Task: estimate the r2SCAN+rVV10 result for HfO2 (polar orthorhombic, No. 29) doped with Sc and V on 3.12% and 3.12% of the cation sites respectively (cell and ions relaxed to zero stress, single Hf30ScVO64 SQS cell, single-domain state, 1 along the long axis, 3 along P measured from the fluorite phase) (remark: not checked against measurements).
Answer: elastic stiffness coefficient c44 (Voigt notation) 91 GPa, elastic stiffness coefficient c55 (Voigt notation) 87 GPa and elastic stiffness coefficient c66 (Voigt notation) 128 GPa

Q: What does r2SCAN ΔSCF on r2SCAN+rVV10 geometries give for a C atom (bonded to 3 H and C; 3.8 Å above the adsorbate-free surface's top heavy atom; one of 2 alike) of intact adsorbed SiH2(NEt2)2 on clean (010)-oriented NiSi surface (Pnma convention, b shorter than a and c) (areal coverage of 0.44 per square nanometer) (remark: not checked against measurements; the thin slab distorts; the surface is metastable, as it has a lower form)?
A: The core-level C 1s binding-energy shift (relative to C bonded to 3 H and C in gaseous SiH2(NEt2)2, after adding the adsorbate-free surface's work function) is -0.64 eV, the initial-state part of the C 1s shift (relative to C bonded to 3 H and C in gaseous SiH2(NEt2)2, after adding the adsorbate-free surface's work function) is 0.87 eV and the final-state (screening) part of the C 1s shift (relative to C bonded to 3 H and C in gaseous SiH2(NEt2)2, after adding the adsorbate-free surface's work function) is -1.51 eV.

Task: estimate the RPBE on rescaled r2SCAN geometries result for a free-standing wire, 0.62 nm across and running along [10-10], of Ta2N (space group P-3m1, trigonal) (12 atoms per unit cell, composition Ta8N4) (remark: not checked against measurements).
Answer: formation energy per atom relative to the parent bulk crystal at 0 K 1.607 eV atom⁻¹ and surface excess energy based on nominal area at 0 K 2.93 J m⁻²

Task: estimate the HSE06 on r2SCAN geometries result for an In atom (neighbours O at 2.07, 2.12, 2.16, 2.33 and 2.40 Å; H at 1.81 Å; nearest metal Ga at 3.01 Å; 1.81 Å from the defect) at an O vacancy holding one H (charge -1; as H on metal; the missing O was bonded to 2 In and 1 Ga; nearest metals Ga at 1.5 Å, In at 1.8 Å, In at 2.3 Å, Ga at 3.0 Å and Ga at 3.3 Å) in amorphous In-Ga-O with In:Ga = 1:1 (remark: such values missed their lab check, which had only other elements; a learned potential made the glass; it may ionize in a larger cell; metals trap two of the electrons, and in HSE06 such forms are almost never as stable as charge +1; the sign means little, as η is near 1).
Answer: quadrupole coupling constant C_Q of ¹¹⁵In -199 MHz and electric field gradient asymmetry parameter 0.94

Task: estimate the ωB97M-V//ωB97X-D3(BJ) result for the Ga(CH3)3···CH3CH(CH3)OH reactant complex on the gas-phase protonolysis pathway to Ga(CH3CH(CH3)O)(CH3)2 + CH4 (total electron spin 0) (remark: not checked against measurements).
Answer: enthalpy minus the summed enthalpies of the isolated reactants, all at 298 K -56.7 kJ/mol

Task: estimate the LAK on r2SCAN geometries result for an O atom (bonded to 1 In and 2 Zn; to 2 In and 2 Zn without the defect; 1.89 Å from the defect) at interstitial H (charge +1; as a hydroxyl; nearest metals Zn at 2.4 Å, Zn at 2.5 Å, Zn at 2.6 Å, In at 2.7 Å and Zn at 3.0 Å) in amorphous In-Zn-O with In:Zn = 1:2 (remark: such values missed their lab check; a learned potential made the glass).
Answer: electric quadrupole coupling constant C_Q of the O-17 nucleus 4.42 MHz

Task: estimate the PBEsol on HSE06 geometries result for interstitial Rh in beta-Si3N4 (charge +2, spin 1/2, about Ci symmetry, nucleus: N with 3 Si at 1.75 to 1.76 Å and 1 Rh at 2.49 Å, 2.49 Å from the atom with the most spin, mean of 2 alike).
Answer: a_iso(¹⁴N) 15.0 MHz, axial part b of the ¹⁴N hyperfine interaction (A∥ = a_iso + 2b) 6.01 MHz, quadrupolar coupling constant CQ for nitrogen-14 -0.98 MHz and Voronoi spin population of the atom 0.114 electrons

Task: estimate the rev-vdW-DF2 result for an ordered monolayer of the alkene C8H7F9 (Ge-H* + R-CH=CH2 → Ge-CH2CH2R*, R = 1H,1H,2H,2H-perfluorohexyl) on 2×1 reconstruction of Ge(100) with one H at each end of every dimer (3.13 molecules/nm², 2 per cell) (remark: not checked against measurements).
Answer: monolayer formation energy per molecule from the uncoated substrate and the vapor (negative values favorable) -1.76 eV and area-normalised energy of reaction between the uncoated substrate and the vapour (negative when exothermic) -5.5 eV/nm²

Q: What does RPBE//rev-vdW-DF2 give for the reaction Pt(cod)* + O* → Pt* + cyclo[CH(O)CH2CH2CHCHCH2CH2CH]* on Pt(111) (cod: 1,5-cyclooctadiene) (remark: this method puts whole depositions too far uphill)?
A: The ΔE_rxn (species adsorbed separately) is 2.12 eV.

Task: estimate the optB88-vdW//rev-vdW-DF2 result for NH-precovered Rh(111) (7.9 NH per nm²) with adsorbed RhCl3 (supercell area of 1.01 nm²) (remark: the same calculation in rev-vdW-DF2 missed its lab check on clean surfaces).
Answer: Ead (negative = bound) -3.85 eV

Q: What does r²SCAN give for a Ga atom (bonded to 4 O at 1.81 to 1.96 Å) in amorphous Ga-Zn oxide (Ga:Zn = 5:1) (defect-free, quenched sample 5) (remark: such values missed their lab check; a learned potential made the glass)?
A: The quadrupole interaction constant C_Q of the ⁷¹Ga nucleus is -19.0 MHz and the electric field gradient asymmetry parameter is 0.81.

Q: What does r2SCAN+rVV10//rev-vdW-DF2 give for N2H4* → NH2NH* + H* on Ru(10-15) precovered with 1.2 dmpd nm⁻² (1.69 nm² cell, dmpd: 2,4-dimethylpentadienyl) (remark: the same calculation in rev-vdW-DF2 missed its lab check on clean surfaces' barriers; the clean surface's cell may differ in width)?
A: The change in apparent activation energy relative to the clean surface, both measured from the gas phase is 0.35 eV.

Task: estimate the LAK on r2SCAN geometries result for InGaZnO4 (R3m) with Lu on 6.25% of the Ga sites (7.7×10²⁰ cm⁻³) (crystal with Ga and Zn in separate layers, periodic array of neutral dopants, at the undoped r2SCAN lattice, no spin-orbit coupling) (remark: the same calculation in HSE06 missed its lab check).
Answer: computed shift in bandgap energy from the undoped to the doped crystal (host-like band edges) 0.060 eV

Q: What does rev-vdW-DF2 give for the reaction Al(C2H5)3* → Al(C2H5)2* + C2H5* on Al-terminated γ-TiAl(110) precovered with 3.7 N(CH3)2 per nm² (1.37 nm² cell) (remark: this method missed its lab check on clean surfaces' barriers; the barrier may be far too high, as the path may not begin at the reactant's lowest pose; the layer rearranges into a higher form than its reference, and a lower one may exist; getting through the layer probably has a higher barrier)?
A: The apparent activation energy relative to the gas-phase reactant is 0.15 eV.

Q: What does PBEsol give for Mo at the Σ5 (001) twist boundary in face-centred cubic Ir (1 solute atom per 0.74 nm²) (remark: the same calculation in r2SCAN missed its lab check)?
A: The impurity segregation energy from substitutional solution in bulk iridium, energetically most favourable site (negative if bound) is -0.19 eV.

Task: estimate the RPBE result for zirconium at the Σ19 (331)[1-10] symmetric tilt grain boundary in face-centered cubic copper (1 solute atom per 1.11 nm²) (remark: the same calculation in r2SCAN missed its lab check).
Answer: impurity segregation energy from substitutional solution in bulk copper, energetically most favourable site (negative if bound) -0.59 eV

Q: What does ωB97M-V/SMD//B3LYP-D4 give for the cleavage of the Si–O bond by H3PO4 in water for the Si(OSiH3)F2-OSiH3 cluster model of SiO2 (plus 6 explicit H2O, etchant conc. 1 M, proceeding associatively) (remark: this method missed its lab check)?
A: The Gibbs free energy barrier at 25 °C (largest rise from the reactants or any preceding minimum) is 66.9 kJ/mol, the common logarithm of the transition-state theory (TST) rate per bond per second in 1 molar etchant at 25 °C is 1.1 and the Eyring log(k2/M⁻¹ s⁻¹) per bond at 25 °C and infinite dilution is 1.1.

Task: estimate the r²SCAN result for a substitutional S impurity at the O site adjacent to a missing O atom in beta-Ga2O3 (at O sites with 3 Ga neighbors (average 1.91 Å) and 3 Ga neighbors (average 1.91 Å), spin moment 0 μB in the +2 charge state and 1 μB in the +1 charge state, with the +2 charge state in a metastable structure) (remark: one charge is never the lowest (negative U); such values missed their lab check).
Answer: structural relaxation energy of the q = +2 state from the atomic positions of the q = +1 state 1.34 eV

Q: What does HSE06 on r2SCAN geometries give for Sb substituting for Al at the Al core of a 90° Shockley partial in AlSb (space group F-43m, cubic) (Burgers vector 1/6⟨112⟩, line along ⟨110⟩, glide plane (111), core structure: glide set, with the double-period reconstruction, one defect per 17.5 Å of line) (remark: not checked against measurements; includes the potential of a charged line, which depends on the cell)?
A: The charge transition level ε(+2/+1) at the dislocation core, relative to the bulk VBM is 0.87 eV.

Task: estimate the HSE06 on r2SCAN geometries result for GaAlAs2 in the P-4m2 structure with 6.25% substitution of Al by Si (6.8×10²⁰ cm⁻³) (non-SOC calculation, ordered alloy host at its undoped r2SCAN lattice constants, periodic neutral impurity array) (remark: not checked against measurements; the sampled k-points may miss some valleys).
Answer: Fermi level relative to the conduction band minimum of the undoped host at the same electron concentration with a jellium background 0.395 eV

Q: What does r2SCAN ΔSCF give for a Ga atom (with a share of the trapped electrons; neighbours O at 1.85, 1.87 and 1.92 Å; nearest metal In at 2.68 Å; 1.71 Å from the defect) at an O vacancy (charge 0; the missing O was bonded to 2 In and 2 Ga; nearest metals In at 1.7 Å, Ga at 1.7 Å, In at 2.1 Å, Ga at 2.9 Å and Ga at 3.6 Å) in amorphous In-Ga oxide (In:Ga = 2:1) (remark: not checked against measurements; a learned potential made the glass; includes a lasting rearrangement of the glass)?
A: The Ga 2p BE shift vs. mean Ga BE of the defect-free film is -0.34 eV.

Task: estimate the rev-vdW-DF2 result for SiH3SiH2SiH2 on N(CH3)2-covered, Si-terminated NbSi2(10-12) (N(CH3)2 coverage 3.9 nm⁻²) (supercell area of 1.53 nm²) (remark: the layer rearranges into a higher form than its reference, and a lower one may exist; an adsorbate has partly split; an adsorbed state may be short-lived).
Answer: adsorbate net charge from Bader charge analysis -0.61 e, change in surface work function after adsorption 0.34 eV and highest harmonic wavenumber of the adsorbate 2158 cm-1

Q: What does HSE06 give for a Si atom (bonded to 3 O at 1.63 to 1.66 Å and 1 Si at 2.56 Å; 1.4 Å from the defect's centre; 3.2 Å into the amorphous SiO2 from the interface) at an O vacancy (charge 0; 2.2 Å into the amorphous SiO2 from the interface) in a stack of SiO2-capped Si0.5Ge0.5(001) pseudomorphically strained to silicon (remark: one small model of the interface; the alloy is an ordered stand-in)?
A: The IAO-derived net atomic charge q(Si) in the ground state is 1.40 e.

Q: What does r²SCAN give for Ar interstitial migration in cuprite (Cu2O) (path: the lowest for long-range travel, charge 0) (remark: an unconfirmed saddle; not checked against measurements)?
A: The migration energy is 0.09 eV.